LAK on r²SCAN geometries run on amorphous oxide of In and Ga in the atomic ratio 2:1, O atom (bonded to 3 In and 1 Ga; 2.69 Å from the defect) at an O vacancy holding one H (charge -1; as H on metal; the missing O was bonded to 2 In and 1 Ga; nearest metals Ga at 1.8 Å, In at 2.0 Å, In at 2.4 Å, In at 3.4 Å and In at 3.5 Å) (remark: such values missed their lab check; a learned potential made the glass; it may ionize in a larger cell; metals trap two of the electrons, and in HSE06 such forms are almost never as stable as charge +1; includes a lasting rearrangement of the glass) finished: quadrupole coupling C_Q of ¹⁷O = 2.15 MHz
r²SCAN with semicore states run on amorphous Ga-Zn oxide (Ga:Zn = 1:1), O atom (bonded to 3 Ga at 1.83 to 2.08 Å), defect-free, quenched sample 8 (remark: such values missed their lab check; a learned potential made the glass) finished: quadrupole coupling C_Q of ¹⁷O = 4.49 MHz
r2SCAN meta-GGA run on amorphous oxide of In and Zn in the atomic ratio 2:1, O atom (bonded to 2 In and 2 Zn; 3.59 Å from the defect) at an O vacancy (charge +2; the missing O was bonded to 3 In and 1 Zn; nearest metals In at 2.3 Å, In at 2.5 Å, In at 2.6 Å, In at 2.8 Å and Zn at 2.9 Å) (remark: such values missed their lab check; a learned potential made the glass; includes a lasting rearrangement of the glass) finished: quadrupole coupling C_Q of ¹⁷O = -2.73 MHz, field-gradient asymmetry η = 0.54
r2SCAN meta-GGA run on InGaZnO4 with an amorphous structure, O atom (bonded to 2 In and 2 Zn; 3.47 Å from the defect) at an O vacancy with one H 2.7 Å away (charge -1; as H on metal; the missing O was bonded to 1 In and 3 Zn; the metals nearest to the vacant site are In at 1.4 Å, Zn at 2.2 Å, Zn at 2.4 Å, Zn at 3.0 Å and In at 3.2 Å) (remark: such values missed their lab check; a learned potential made the glass; metals trap two of the electrons, and in HSE06 such forms are almost never as stable as charge +1; includes a lasting rearrangement of the glass) finished: quadrupole coupling C_Q of ¹⁷O = 3.64 MHz, field-gradient asymmetry η = 0.71